First-principles data

interstitial H near the interface of Si3N4 on GaN(1-100) (2.2 Å into the GaN from interface 2, bonded to 1 N at charge +1, bonded to 3 Ga at charge -1) was studied in DFT-HSE06 (remark: one site in one model; its rebonding leaves an atom further out short of a bond; the defect moves or rebonds away from this site; the H stays a proton, with its electrons on the stack's own atoms), where its M$_{tot}$ (spin) for charge state 0 equals 1 Bohr magnetons, its nearest-neighbour distance of the H atom (H–N), q = 0 equals 1.018 angstrom, its net atomic charge on the H atom from IAO population analysis, charge state 0 equals 0.27 e and its maximum on-site spin moment from Hirshfeld partitioning, on Ga, charge state 0 equals 0.40 Bohr magnetons.
Within DFT-HSE06, Ag_Mo in free-standing monolayer 2H-MoSe$_2$ (remark: such sites, shapes and spins missed their lab check) is found to have an overall spin moment when the charge is +1 of 4 Bohr magnetons, a separation between the Ag atom and its closest neighbour, Se, for q = +1 of 2.62 angstrom, a net atomic charge of Ag from Bader analysis, charge state +1 of 0.28 e, an overall spin moment when the charge is 0 of 5 Bohr magnetons, a separation between the Ag atom and its closest neighbour, Se, for q = 0 of 2.64 angstrom and a net atomic charge of Ag from Bader analysis, charge state 0 of 0.31 e.
Within DFT-HSE06, interstitial H near the Al$_2$O$_3$/As-terminated GaAs(001) interface (7.3 Å into the GaAs from interface 2, the lower As-terminated (001) face of GaAs against Al2O3, bonded to 1 As + 1 Ga at charge +1, bonded to 1 Ga at charge -1) (remark: one site in one model) is found to have a M$_{tot}$ (spin) for charge state +1 of 0.00 Bohr magnetons, a nearest-neighbour distance of the H atom (H–As), q = +1 of 1.531 angstrom and a net atomic charge on the H atom from IAO population analysis, charge state +1 of -0.04 e.
the O interstitial at the a-SiO$_2$/a-InGaZnO$_4$ interface, structural model 2 (4.0 Å into the amorphous InGaZnO4 from interface 2, bonded to 2 In + 1 Zn at charge +2, bonded to 2 In + 1 Zn at charge -2) was studied in DFT-HSE06 (remark: one site in one model; the defect moves or rebonds away from this site), where its M$_{tot}$ (spin) for charge state -2 equals 0.00 Bohr magnetons, its nearest-neighbour distance of the O atom (O–Zn), q = -2 equals 1.946 angstrom and its net atomic charge on the O atom from IAO population analysis, charge state -2 equals -0.99 e.
Within DFT-HSE06, interstitial O atom in the vicinity of the a-Al$_2$O$_3$/a-InGaZnO$_4$ interface (1.5 Å into the amorphous InGaZnO4 from interface 2, bonded to 1 In + 2 O at charge +2, bonded to 1 Al + 1 Ga + 1 In + 1 Zn at charge -2) (remark: one site in one model) is found to have a M$_{tot}$ (spin) for charge state +1 of 1 Bohr magnetons, a nearest-neighbour distance of the O atom (O–O), q = +1 of 1.299 angstrom, a net atomic charge on the O atom from IAO population analysis, charge state +1 of -0.18 e and a maximum on-site spin moment from Hirshfeld partitioning, on O, charge state +1 of 0.47 Bohr magnetons.
Within DFT-HSE06, interstitial O atom in the vicinity of the a-Al$_2$O$_3$/a-InGaZn$_4$O$_7$ interface (0.1 Å into the amorphous Al2O3 from interface 1, bonded to 2 O at charge +2, bonded to 2 Al + 3 Zn at charge -2) (remark: one site in one model) is found to have a M$_{tot}$ (spin) for charge state +2 of 0.00 Bohr magnetons, a nearest-neighbour distance of the O atom (O–O), q = +2 of 1.406 angstrom and a net atomic charge on the O atom from IAO population analysis, charge state +2 of -0.04 e.
Within DFT-HSE06, Zn on Hf's site near the interface of amorphous HfO2 on amorphous InGaZnO4 (2.6 Å into the amorphous HfO2 from interface 2, at a site bonded to 6 O) (remark: one site in one model) is found to have a M$_{tot}$ (spin) for charge state -2 of 0.00 Bohr magnetons, a nearest-neighbour distance of the Zn atom (Zn–O), q = -2 of 1.948 angstrom and a net atomic charge on the Zn atom from IAO population analysis, charge state -2 of 1.52 e.
Within DFT-r2SCAN, an isolated Ni atom dissolved interstitially in an amorphous Si-rich SiN:H dielectric (H atomic fraction 13%) (charge 0, mean over cells) (remark: the glass is a bond-switching model) is found to have a N↑ − N↓ in the initial state of migration of 0.0 Bohr magnetons, a nearest-neighbor distance of Ni in the initial state of migration of 1.85 angstrom and a strain energy of the glass in the initial state of migration of 1.21 eV.
Within rev-vdW-DF2 on r²SCAN+rVV10 geometries, one N atom on free-standing monolayer h-BN with a four-atom hole (one N and its three neighbours) (where it lands) (remark: bonds of the sheet break open) is found to have a net spin magnetic moment μ$_s$ of 1 Bohr magnetons.
an O vacancy with added H near the interface of SiO$_2$ on the polar faces of GaN (1.2 Å into the amorphous SiO2 from interface 1, the Ga face, (0001), of GaN against SiO2) was studied in DFT-HSE06 (remark: one site in one model), where its M$_{tot}$ (spin) for charge state +1 equals 0.00 Bohr magnetons, its nearest-neighbour distance of the H atom (H–Ga), q = +1 equals 1.548 angstrom and its net atomic charge on the H atom from IAO population analysis, charge state +1 equals -0.11 e.
Within HSE06-D3(BJ) on r²SCAN+rVV10 geometries, O$_2$ (one molecule) on free-standing 1H-MoS$_2$ monolayer with a ring pore of three Mo and three S columns (dissociated and chemisorbed) (remark: one such state, which may not be the lowest) is found to have a net spin magnetic moment μ$_s$ of 2 Bohr magnetons, a largest opposing on-site moment, absolute value inside the PAW augmentation sphere of 0.13 Bohr magnetons, a largest on-site moment in the PAW sphere, magnitude of 0.81 Bohr magnetons and a calculated Γ-point band gap (72-atom sheet supercell) of 0.77 eV.
defect-free freestanding graphene with one Br atom on it (where it lands) was studied in r²SCAN+rVV10 (remark: the spin state depends on the k-mesh), where its net spin magnetic moment μ$_s$ equals 0.80 Bohr magnetons.
V_Ga close to the coherent Al$_{0.25}$Ga$_{0.75}$N/GaN(0001) heterointerface, Al$_{0.25}$Ga$_{0.75}$N strained to GaN (6.2 Å into the GaN from interface 1, the Ga face, (0001), of GaN against Al0.25Ga0.75N, at a site bonded to 4 N) was studied in DFT-HSE06 (remark: one site in one model; the defect moves or rebonds away from this site), where its M$_{tot}$ (spin) for charge state +2 equals 1 Bohr magnetons, its R$_{min}$(N-N) across the vacancy (charge +2) equals 1.42 angstrom and its maximum on-site spin moment from Hirshfeld partitioning, on N, charge state +2 equals 0.42 Bohr magnetons.
a Ge vacancy near the interface of HfO2/SiO2 on Si0.5Ge0.5(001) strained to Si (1.7 Å into the Si0.5Ge0.5 from interface 1, the upper (001) face of Si0.5Ge0.5 against SiO2, at a site bonded to 4 Si) was studied in DFT-HSE06 (remark: one site in one model), where its M$_{tot}$ (spin) for charge state -2 equals 0.00 Bohr magnetons and its R$_{min}$(Si-Si) across the vacancy (charge -2) equals 3.22 angstrom.
a V_O–H complex near the a-Al$_2$O$_3$/β-Ga$_2$O$_3$(-201) interface (0.7 Å into the amorphous Al2O3 from interface 2) was studied in DFT-HSE06 (remark: one site in one model), where its M$_{tot}$ (spin) for charge state +1 equals 0.00 Bohr magnetons, its nearest-neighbour distance of the H atom (H–Ga), q = +1 equals 1.715 angstrom and its net atomic charge on the H atom from IAO population analysis, charge state +1 equals -0.21 e.
Within DFT-HSE06, C on Si's site near the interface of nitrided SiO2 on the polar faces of 4H-SiC (1.1 Å into the 4H-SiC from interface 2, the C face, (000-1), of 4H-SiC against nitrided SiO2, at a site bonded to 2 C + 2 N) (remark: one site in one model; its rebonding leaves an atom further out short of a bond) is found to have a M$_{tot}$ (spin) for charge state +1 of 1 Bohr magnetons, a nearest-neighbour distance of the C atom (C–N), q = +1 of 1.253 angstrom, a net atomic charge on the C atom from IAO population analysis, charge state +1 of 0.20 e and a maximum on-site spin moment from Hirshfeld partitioning, on Si, charge state +1 of 0.52 Bohr magnetons.
Within DFT-HSE06, V_Ge near the SiO$_2$/Si$_{0.25}$Ge$_{0.75}$(001) interface (Si$_{0.25}$Ge$_{0.75}$ strain-relaxed) (4.7 Å into the Si0.25Ge0.75 from interface 2, at a site bonded to 3 Ge + 1 Si) (remark: one site in one model; a broken-symmetry spin state) is found to have a M$_{tot}$ (spin) for charge state -2 of 0.00 Bohr magnetons, a R$_{min}$(Ge-Ge) across the vacancy (charge -2) of 3.36 angstrom and a maximum on-site spin moment from Hirshfeld partitioning, on Ge, charge state -2 of 0.35 Bohr magnetons.
an O vacancy with added 2 H near the interface of amorphous HfO2 on amorphous SiO2 (model 2) (1.0 Å into the amorphous HfO2 from interface 1) was studied in DFT-HSE06 (remark: one site in one model), where its M$_{tot}$ (spin) for charge state +2 equals 0.00 Bohr magnetons.
Within DFT-HSE06, an As dangling bond (backed by two Ga and one In) with O in place of the As near the interface of Al2O3 on In0.5Ga0.5As(110) (1.0 Å into the In0.5Ga0.5As from interface 2, the lower (110) face of In0.5Ga0.5As against Al2O3) (remark: one site in one model; the defect moves or rebonds away from this site) is found to have a M$_{tot}$ (spin) for charge state -1 of 1 Bohr magnetons, a nearest-neighbour distance of the O atom (O–Ga), q = -1 of 1.888 angstrom, a net atomic charge on the O atom from IAO population analysis, charge state -1 of -0.81 e and a maximum on-site spin moment from Hirshfeld partitioning, on In, charge state -1 of 0.35 Bohr magnetons.
a Si dangling bond (backed by three N) with Sb in place of the Si near the interface of Si3N4 on the polar faces of Al0.25Ga0.75N (5.1 Å into the amorphous Si3N4 from interface 2, the N face, (000-1), of Al0.25Ga0.75N against Si3N4) was studied in DFT-HSE06 (remark: one site in one model), where its M$_{tot}$ (spin) for charge state -2 equals 0.00 Bohr magnetons, its nearest-neighbour distance of the Sb atom (Sb–N), q = -2 equals 2.104 angstrom and its net atomic charge on the Sb atom from IAO population analysis, charge state -2 equals 0.61 e.
Within DFT-HSE06, an N vacancy near the interface of SiO2 on the polar faces of Al0.25Ga0.75N (5.9 Å into the Al0.25Ga0.75N from interface 2, the N face, (000-1), of Al0.25Ga0.75N against SiO2, at a site bonded to 2 Al + 2 Ga) (remark: one site in one model) is found to have a M$_{tot}$ (spin) for charge state +3 of 0.00 Bohr magnetons and a minimum Al-Ga distance across the vacancy (q = +3) of 3.93 angstrom.
Within DFT-HSE06, an O vacancy with added S near the interface of orthorhombic Hf0.5Zr0.5O2(100) on amorphous SiO2 (0.7 Å into the orthorhombic Hf0.5Zr0.5O2 from interface 1) (remark: one site in one model) is found to have a M$_{tot}$ (spin) for charge state 0 of 0.00 Bohr magnetons, a nearest-neighbour distance of the S atom (S–Zr), q = 0 of 2.380 angstrom and a net atomic charge on the S atom from IAO population analysis, charge state 0 of -0.45 e.
Within DFT-HSE06, V_Ga near the Al$_2$SiO$_5$/(0001)-oriented GaN interface (3.5 Å into the GaN from interface 1, the Ga face, (0001), of GaN against Al2SiO5, at a site bonded to 4 N) (remark: one site in one model) is found to have a M$_{tot}$ (spin) for charge state -2 of 1 Bohr magnetons, a R$_{min}$(N-N) across the vacancy (charge -2) of 3.46 angstrom and a maximum on-site spin moment from Hirshfeld partitioning, on N, charge state -2 of 0.75 Bohr magnetons.
Within RPBE-D3(0) on r²SCAN+rVV10 geometries, an individual C atom on a defect-free, free-standing trigonal prismatic (1H) WS$_2$ monolayer (where it lands) is found to have a net spin magnetic moment μ$_s$ of 2 Bohr magnetons.
Within DFT-HSE06, an O vacancy with added N near the interface of orthorhombic Hf0.5Zr0.5O2(100) on amorphous Al2O3 (0.0 Å into the amorphous Al2O3 from interface 1) (remark: one site in one model) is found to have a M$_{tot}$ (spin) for charge state 0 of 1 Bohr magnetons, a nearest-neighbour distance of the N atom (N–Al), q = 0 of 2.040 angstrom, a net atomic charge on the N atom from IAO population analysis, charge state 0 of -0.72 e and a maximum on-site spin moment from Hirshfeld partitioning, on N, charge state 0 of 0.70 Bohr magnetons.
Within DFT-HSE06, F at an O vacancy near the interface of a Hf$_{0.5}$Zr$_{0.5}$O$_2$/SiO$_2$ stack on Si(001) (0.1 Å into the amorphous SiO2 from interface 2, the first interface of SiO2 with Hf0.5Zr0.5O2) (remark: one site in one model) is found to have a M$_{tot}$ (spin) for charge state +1 of 0.00 Bohr magnetons, a nearest-neighbour distance of the F atom (F–Zr), q = +1 of 2.038 angstrom and a net atomic charge on the F atom from IAO population analysis, charge state +1 of -0.48 e.
Within DFT-HSE06, a regular Si-Si bond with added 2 H near the interface of SiO$_2$ on Si$_{0.5}$Ge$_{0.5}$(001) strained to Si (1.6 Å into the Si0.5Ge0.5 from interface 1) (remark: one site in one model; its depth differs with its charge) is found to have a M$_{tot}$ (spin) for charge state 0 of 0.00 Bohr magnetons.
one O atom on free-standing graphene with a single C vacancy whose 3 rim atoms are replaced by N (at the transition state for passing through) was studied in RPBE-D3(0) on r²SCAN+rVV10 geometries (remark: bonds of the sheet break open), where its net spin magnetic moment μ$_s$ equals 0.97 Bohr magnetons.
Within DFT-HSE06, interstitial N near the interface of SiO2 on Si3N4 (3.1 Å into the amorphous Si3N4 from interface 1, bonded to 1 N + 2 Si at charge +1, bonded to 3 Si at charge -3) (remark: one site in one model) is found to have a M$_{tot}$ (spin) for charge state -1 of 0.00 Bohr magnetons, a nearest-neighbour distance of the N atom (N–Si), q = -1 of 1.702 angstrom and a net atomic charge on the N atom from IAO population analysis, charge state -1 of -1.08 e.
Within DFT-HSE06, a regular Ge-Ge bond with added NH near the interface of nitrided GeO2 on Ge(001) (1.1 Å into the Ge from interface 2) (remark: one site in one model) is found to have a M$_{tot}$ (spin) for charge state +1 of 1 Bohr magnetons and a maximum on-site spin moment from Hirshfeld partitioning, on Ge, charge state +1 of 0.40 Bohr magnetons.
an O vacancy with added 2 H near the interface of HfSiO4 on Si(001) (0.4 Å into the amorphous HfSiO4 from interface 1, the upper (001) face of Si against HfSiO4) was studied in DFT-HSE06 (remark: one site in one model), where its M$_{tot}$ (spin) for charge state +1 equals 1 Bohr magnetons and its maximum on-site spin moment from Hirshfeld partitioning, on Si, charge state +1 equals 0.17 Bohr magnetons.
Within DFT-HSE06, an O vacancy near the interface of amorphous HfO2 on amorphous Al2O3 (3.0 Å into the amorphous HfO2 from interface 1, at a site bonded to 3 Hf) (remark: one site in one model) is found to have a M$_{tot}$ (spin) for charge state +2 of 0.00 Bohr magnetons and a R$_{min}$(Hf-Hf) across the vacancy (charge +2) of 3.45 angstrom.